First-principles data

Within rev-vdW-DF2, adsorbed HI on Si/Ti-terminated Ti$_5$Si$_3$(0001) (remark: the program warned about an electronic state; some starts fell apart, so it may be short-lived) is found to have a shortest bond from adsorbate I to surface Ti of 2.85 Å and a I-H bond length within the adsorbate of 1.75 Å.

Vacancy-assisted Nb migration in trigonal CW$_2$ [#162] (substitutional on the W site, paired with V_W) was studied in optB86b-vdW on r²SCAN geometries (remark: the same calculation in r2SCAN missed its lab check), where its activation energy of diffusion at a fixed vacancy concentration equals 2.99 eV.

F at the O position neighboring Sc at the Hf position (F$_{\mathrm{O}}$–Sc$_{\mathrm{Hf}}$) in ferroelectric orthorhombic HfO$_2$ (charge -1, spin 1/2, on the O site with 3 Hf at a mean 2.10 Å, about C1 symmetry, nucleus: Hf with 7 O at 2.05 to 2.23 Å, 3.41 Å from the atom with the most spin) was studied in DD-PBE0 on HSE06 geometries (remark: hardly checked against measurements for such a metal; this charge is never the stable one; the electron may be partly the host's own; the orbital term is left out, and may be large; the isotropic part lacks core polarization), where its isotropic ¹⁷⁷Hf hyperfine coupling a equals 32.9 MHz and its axial ¹⁷⁷Hf hyperfine coupling b (A∥ = a + 2b) equals -0.92 MHz.

Al at the Sn position neighboring F at the O position (Al$_{\mathrm{Sn}}$–F$_{\mathrm{O}}$) in cassiterite (O$_2$Sn) (charge +1, spin 1/2, about Cs symmetry, nucleus: Sn with 6 O at 2.02 to 2.24 Å, 2.24 Å from the atom with the most spin) was studied in DFT-HSE06, where its net spin on the atom (in its Voronoi cell) equals -0.005 electrons, its net s spin on the atom (in its PAW sphere) equals -0.002 electrons, its net p spin on the atom (in its PAW sphere) equals -0.005 electrons, its net d spin on the atom (in its PAW sphere) equals -0.002 electrons and its net f spin on the atom (in its PAW sphere) equals 0.001 electrons.

The etch step (*Si)3CH + H2O(g) → (*Si)2CH2 + *Si(OH) (H2O breaking the C-Si back bond) on SiC (4H polytype, (000$\bar{1}$) surface, each top C singly H-terminated) (simulation box with 0.98 nm² in-plane area) was studied in r²SCAN+rVV10 (remark: on the hexagonally stacked one of this polytype's two terraces), where its zero-point correction to the adsorption energy before reaction equals 0.03 eV.

Within r²SCAN+rVV10, Zr(NEtMe)4 adsorbed on bare GaAs(110) (non-dissociative adsorption, θ = 0.55 nm⁻²) is found to have a deformation energy of the surface of 0.94 eV, a deformation energy of the adsorbate of 1.30 eV, an interaction energy of the deformed adsorbate and surface of -4.33 eV and a nonlocal dispersion term of the adsorption energy of -1.00 eV.

Interstitial W in rhombohedral LaAlO3 [R-3c] (with the pure elements as reservoirs) was studied in DFT-HSE06 (remark: a lower state may be missing; the guest may have taken a host atom's site; a hybrid suits this metal reservoir poorly; not checked against measurements), where its formation energy with Fermi level in mid gap equals 9.08 eV, its most stable charge with Fermi level in mid gap equals 5 e, its formation energy with Fermi level at valence band top (charge +5) equals -4.62 eV and its formation energy with Fermi level at valence band top (charge +4) equals -1.84 eV.

Within LAK on r²SCAN+rVV10 geometries, heavily N-doped γ-InSe (R3m), [N] = 1.1×10²¹ cm⁻³ (6.25% of Se sites) (bulk layered crystal, ordered array of neutral dopants, site bonded to 3 In in the upper half of its layer (along z), undoped r2SCAN+rVV10 lattice, site symmetry 3m, no SOC) (remark: not checked against measurements; another form is close in energy, and other methods may prefer it; its carriers are neither clearly free nor bound) is found to have a shift on doping of the lowest level into which the conduction band edge splits (majority spin) of -0.288 eV, a spectral weight of the lowest level into which the conduction band edge splits (majority spin) of 78 %, a shift on doping of the second-lowest level into which the conduction band edge splits (majority spin) of 0.493 eV and a spectral weight of the second-lowest level into which the conduction band edge splits (majority spin) of 13 %.